{"formula": "Rh6SnSb", "sg": "Fm-3m", "case": "neutral Rh vacancy, 32-atom cell, from the pure elements", "xc": "r2SCAN", "energy of formation [eV]": 1.45}
{"formula": "trigonal SrAg₂SeTe", "sg": "#156", "case": "V_{Sr}[0] center, 30-atom host supercell", "xc": "HSE06", "remark": "doubtful", "net magnetic moment of the simulation cell (spin only) [μB]": 0.500, "largest local spin magnetic moment μ_spin [μB]": 0.088}
{"formula": "tetragonal Au-Sn compound Au₈Sn", "sg": "#139", "case": "(100) slab, 8.8 Å thin film", "xc": "PBEsol+D3(BJ)-ATM", "density of electronic states g(E) within roughly 0.2 eV on either side of the Fermi level [states/eV per atom]": 0.314}
{"formula": "tetragonal YZnNiGe₂ (yttrium zinc nickel germanide)", "sg": "#119", "case": "(100) slab, 6.0 Å thin film", "xc": "r2SCAN+rVV10", "vacuum work function [eV]": 4.18}
{"formula": "D019 Ti3Sn", "sg": "P63/mmc", "xc": "SCAN", "density of electronic states g(E) within roughly 0.4 eV on either side of the Fermi level [states/eV per atom]": 1.130}
{"formula": "tetragonal Mn-Au-In compound MnAu₅In", "sg": "#123", "xc": "MACE-MPA-0 (machine-learned potential)", "average volume per atom [A^3/atom]": 19.8}
{"formula": "monoclinic Sn₃GeSSe₇", "sg": "#8", "case": "nanosheet, 1-layer-thick film", "xc": "PBEsol+D3(BJ)", "remark": "doubtful", "electron affinity χ [eV]": 5.22}
{"formula": "MgHf2Ti3Ni6", "sg": "Immm", "xc": "PBEsol", "density of electronic states g(E) within roughly 0.4 eV on either side of the Fermi level [states/eV per atom]": 0.934, "E_mix (ref. MgTi₅Ni₆ and MgHf₅Ni₆, both Immm) [meV per atom]": 0.072}
{"formula": "Ti5Se4", "sg": "I4/m", "case": "(001) surface, 3.4 Å film", "xc": "HSEsol", "electron affinity χ [eV]": 3.64}
{"formula": "monoclinic MnN₄H₈Cl₂", "sg": "#12", "xc": "r2SCAN", "largest local spin magnetic moment μ_spin [μB]": 4.444}
{"formula": "trigonal Co-Ag compound Co₉Ag₇", "sg": "#156", "xc": "N12", "density of electronic states g(E) within roughly 0.4 eV on either side of the Fermi level [states/eV per atom]": 0.889, "spin polarization P close to the Fermi level [%]": -61.76, "largest local spin magnetic moment μ_spin [μB]": 1.637}
{"formula": "trigonal InAlAsSb", "sg": "#156", "case": "(112̄0) slab, 6.5 Å thin film", "xc": "HISS+SOC", "VBM depth below vacuum [eV]": 5.61}
{"formula": "trigonal LaNiO₆At", "sg": "#149", "case": "Zr_{La} center, on 1 of 6 sublattice sites", "xc": "PBEsol", "ΔE_sub [eV]": -0.09}
{"formula": "CaMgIn", "sg": "Pnma", "xc": "r2SCAN+SOC", "remark": "doubtful: it includes the strain energy of another functional's geometry", "E_f [eV/atom]": -0.42}
{"formula": "monoclinic HfTi₄MoN₆ (hafnium titanium molybdenum nitride)", "sg": "#12", "case": "(100) slab, 13.6 Å thin film", "xc": "HSE06", "computed E_gap [eV]": 0.00}
{"formula": "cubic Cs₂RuCl₆ (cesium ruthenium chloride)", "sg": "#225", "case": "Rb_{Cs} center, on 1 of 8 sublattice sites", "xc": "HSE06", "computed HOMO-LUMO gap [eV]": 1.738, "net magnetic moment of the simulation cell (spin only) [μB]": 8, "largest local spin magnetic moment μ_spin [μB]": 1.462}